Computed values

We ran r²SCAN on the (10-10) surface of Pd2HfGa [P63/mmc] and found that its WF is 4.08 eV.
When the (010) surface of W4B3 [Pc] is calculated with r²SCAN, the WF is 4.50 eV.
When Li$_2$Ag$_6$Al (100) [No. 136] is calculated with r²SCAN, the WF is 3.50 eV.
We ran r²SCAN on the (101) surface of Sm2Ir2Ga [Immm] and found that its WF is 3.00 eV.
When Bi$_2$TeSe$_5$ (010) [No. 63] is calculated with r2SCAN+rVV10, the WF is 5.52 eV.
When LaScPt$_2$Ge$_2$ (01$\bar{1}$2) [No. 164] is calculated with r²SCAN, the WF is 3.30 eV.
We ran r²SCAN on Ta$_4$Nb$_4$Ru (10$\bar{1}$) [No. 12] and found that its WF is 4.05 eV.
We ran r²SCAN on Pd$_6$CuZn$_2$ (110) [No. 136] and found that its WF is 4.87 eV.
We ran r²SCAN on the La₃AgN(100) surface [Pnma] and found that its WF is 2.42 eV.
When Sc$_5$O$_2$ (510) [No. 15] is calculated with r²SCAN, the WF is 3.37 eV.
We ran r²SCAN on Ti$_2$NbMo$_2$ (10$\bar{1}$0) [No. 166] and found that its WF is 3.82 eV.
When the (001) surface of Ni5GeP [P4/mmm] (no spin) is calculated with r²SCAN, the WF is 5.44 eV.
When the (221) surface of Fe3Pd5 [Cmmm] is calculated with r²SCAN, the WF is 4.72 eV.
When ZrMoSi (001) [No. 62] is calculated with r²SCAN, the WF is 4.09 eV.
When the (111) surface of Ti3Si [P42/n] is calculated with r²SCAN, the WF is 3.71 eV.
When the (100) surface of Sc4Te5Se [C2/m] is calculated with r2SCAN+rVV10, the WF is 4.99 eV.